Simulation summary

| Compound | System | Theory | Remark | ⁶⁷Zn quadrupolar coupling constant C_Q [MHz] | Quadrupolar asymmetry parameter η_Q |
|---|---|---|---|---|---|
| amorphous InGaZnO4 of low density (5.24 g/cm³) | Zn atom (bonded to 4 O; 3.46 Å from the defect) at an O vacancy (charge +2; the missing O was bonded to 1 In and 2 Ga; nearest metals Ga at 1.9 Å, Ga at 2.2 Å, In at 2.7 Å, Ga at 3.2 Å and Zn at 3.5 Å) | r2SCAN | such values missed their lab check; a learned potential made the glass | 22.7 | 0.39 |